Computed values

Formula; Symmetry; Functional; Result
Ba2Sc2Ge2O; I4/mmm; r2SCAN+rVV10; "quadrupole coupling size (Sc) 8.02 MHz; highest NQR line (Sc) 1.63 MHz; field gradient Vzz (Ge) 0.48 ×10²¹ V/m²; field gradient's asymmetry (Ge) 0.00; quadrupole coupling size (Ge) 2.28 MHz; highest NQR line (Ge) 0.381 MHz"
tetragonal Au5ZnBi; P4/mmm, no. 123; r²SCAN; "quadrupole coupling size (Bi) 132 MHz; highest NQR line (Bi) 21.9 MHz"
trigonal RbNaHfBr6; P-31c, no. 163; r2SCAN+rVV10; "quadrupole coupling size (Na) 0.427 MHz; highest NQR line (Na) 0.213 MHz; field gradient Vzz (Hf) -1.82 ×10²¹ V/m²; field gradient's asymmetry (Hf) 0.00; quadrupole coupling size (Hf) 149 MHz; highest NQR line (Hf) 31.8 MHz"
tetragonal V2Co2Ir2ZnAl; P-4m2, no. 115; r²SCAN; "quadrupole coupling size (Zn) 0.538 MHz; highest NQR line (Zn) 0.161 MHz; field gradient Vzz (Al) -0.06 ×10²¹ V/m²; field gradient's asymmetry (Al) 0.00; quadrupole coupling size (Al) 0.209 MHz; highest NQR line (Al) 0.063 MHz"
MgZr2Ga2; P4/mbm; r²SCAN; "quadrupole coupling size (Zr) 29.7 MHz; highest NQR line (Zr) 8.46 MHz; field gradient Vzz (Ga) -1.77 ×10²¹ V/m²; field gradient's asymmetry (Ga) 0.42; quadrupole coupling size (Ga) 7.31 MHz; highest NQR line (Ga) 3.76 MHz"
triclinic C16H11NOS2; P-1, no. 2; r2SCAN+rVV10; "quadrupole coupling size (N) 3.91 MHz; highest NQR line (N) 3.37 MHz"
K2Mo2O5(C2O4)2·2H2O; P21/c; r2SCAN+U+rVV10; "quadrupole coupling size (Mo) 5.11 MHz; highest NQR line (Mo) 1.39 MHz"
triclinic C6H12Li2O12S2; P-1, no. 2; r2SCAN+rVV10; "quadrupole coupling size (S) 2.47 MHz; highest NQR line (S) 1.25 MHz"
tetragonal MgMnAu2; P4/mmm, no. 123; r²SCAN; "quadrupole coupling size (Mn) 5.47 MHz; highest NQR line (Mn) 1.64 MHz"
Ti2CoZn2; I4/mmm; r²SCAN; "quadrupole coupling size (Co) 25.5 MHz; highest NQR line (Co) 4.97 MHz; field gradient Vzz (Zn) -0.81 ×10²¹ V/m²; field gradient's asymmetry (Zn) 1; quadrupole coupling size (Zn) 2.39 MHz; highest NQR line (Zn) 0.634 MHz"
rhombohedral Mg2BiS; R-3m, no. 166; r²SCAN; "quadrupole coupling size (Bi) 504 MHz; highest NQR line (Bi) 84.0 MHz; field gradient Vzz (S) -1.06 ×10²¹ V/m²; field gradient's asymmetry (S) 0.00; quadrupole coupling size (S) 1.79 MHz; highest NQR line (S) 0.893 MHz"
tetragonal Nb2MnCo9; P4/mmm, no. 123; r²SCAN; "quadrupole coupling size (Mn) 5.14 MHz; highest NQR line (Mn) 1.54 MHz"
monoclinic CeZrTaN3; P2_1/m, no. 11; r²SCAN; "quadrupole coupling size (Ta) 614 MHz; highest NQR line (Ta) 129 MHz"
triclinic C18H18Cl2N2O2; P-1, no. 2; r2SCAN+rVV10; "quadrupole coupling size (N) 4.00 MHz; highest NQR line (N) 3.26 MHz; field gradient Vzz (Cl) 34.3 ×10²¹ V/m²; field gradient's asymmetry (Cl) 0.07; quadrupole coupling size (Cl) 67.8 MHz; highest NQR line (Cl) 33.9 MHz"
orthorhombic BaMg2Ni; Cmcm, no. 63; r²SCAN; "quadrupole coupling size (Mg) 7.09 MHz; highest NQR line (Mg) 2.05 MHz; field gradient Vzz (Ni) 2.46 ×10²¹ V/m²; field gradient's asymmetry (Ni) 0.50; quadrupole coupling size (Ni) 9.63 MHz; highest NQR line (Ni) 5.02 MHz"
triclinic ZnTiSb2O6; P1, no. 1; r²SCAN; "quadrupole coupling size (Ti) 23.0 MHz; highest NQR line (Ti) 4.58 MHz"
monoclinic K2CaSn2S4; C2/m, no. 12; r2SCAN+rVV10; "quadrupole coupling size (Ca) 0.972 MHz; highest NQR line (Ca) 0.208 MHz; field gradient Vzz (Sn) -17.8 ×10²¹ V/m²; field gradient's asymmetry (Sn) 0.22"
orthorhombic CuMgScSe3; Cmcm, no. 63; r²SCAN; "quadrupole coupling size (Mg) 2.95 MHz; highest NQR line (Mg) 0.816 MHz; field gradient Vzz (Sc) 1.95 ×10²¹ V/m²; field gradient's asymmetry (Sc) 0.04; quadrupole coupling size (Sc) 10.4 MHz; highest NQR line (Sc) 2.22 MHz"
orthorhombic MnCr2NbO8; Cmmm, no. 65; r2SCAN+U; "quadrupole coupling size (Cr) 17.5 MHz; highest NQR line (Cr) 9.63 MHz; field gradient Vzz (Nb) 9.78 ×10²¹ V/m²; field gradient's asymmetry (Nb) 0.07; quadrupole coupling size (Nb) 75.7 MHz; highest NQR line (Nb) 12.6 MHz"
orthorhombic V(OH)F; P2_12_12_1, no. 19; r2SCAN+U; "quadrupole coupling size (O) 6.27 MHz; highest NQR line (O) 1.86 MHz; field gradient Vzz (H) 3.92 ×10²¹ V/m²; field gradient's asymmetry (H) 0.03; quadrupole coupling size (H) 0.271 MHz; highest NQR line (H) 0.206 MHz"
rhombohedral Rb2K2ZnP2; R-3m, no. 166; r2SCAN+rVV10; "quadrupole coupling size (K) 4.73 MHz; highest NQR line (K) 2.37 MHz; field gradient Vzz (Zn) -17.0 ×10²¹ V/m²; field gradient's asymmetry (Zn) 0.00; quadrupole coupling size (Zn) 50.2 MHz; highest NQR line (Zn) 15.1 MHz"
tetragonal CuSbOS; P4/nmm, no. 129; r²SCAN; "quadrupole coupling size (Sb) 105 MHz; highest NQR line (Sb) 31.5 MHz; field gradient Vzz (O) 0.019 ×10²¹ V/m²; field gradient's asymmetry (O) 0.00; quadrupole coupling size (O) 0.012 MHz; highest NQR line (O) 0.004 MHz"
Ti4Fe3Pd; P4/mmm; r²SCAN; "quadrupole coupling size (Pd) 7.25 MHz; highest NQR line (Pd) 2.18 MHz"
tetragonal Tb2MgGe2; P4/mbm, no. 127; r²SCAN; "quadrupole coupling size (Ge) 45.0 MHz; highest NQR line (Ge) 7.02 MHz"